First-principles data

At the LDA level, normal spinel MgAl2O4 shows a calculated direct gap E_g^dir of 5.53 eV.